Calculations on sodium bismuthate (Pnma) with r2SCAN+rVV10 yield a bulk modulus of 107 GPa.